Calculated properties

Formula, Symmetry, Functional, Mixing energy relative to In₄AlAsSb₄ and Ga₄AlAsSb₄ in the R3m structure [meV atom⁻¹]
monoclinic ordered In₀.₁Ga₀.₇Al₀.₂As₀.₂Sb₀.₈, "Pm, #6", PBEsol, 7.743